First-principles data

Within r2SCAN, CoCu10Si (No. 139) is found to have a net magnetic moment of 0.00 μB/atom.